formula & system & theory & bond length from Ti to the ligand's carbonyl O [Å] & bond length R(Ti–O$_{oxo}$) [Å] & minimum titanium–oxygen bond length to an OH ligand [Å] & d$_{max}$(Ti–OH) [Å] & length of the shortest Ti–OH₂ bond [Å] & longest Ti–water bond distance [Å] \\
\hline
aqueous [TiO(CH4N2O)(OH)2(H2O)2] & distorted octahedral, singlet, ligand bound by 1 carbonyl O; ligand, in any protonation state: urea & B3LYP-D4/C-PCM with no outer waters & 2.121 & 1.671 & 1.897 & 1.912 & 2.274 & 2.511 \\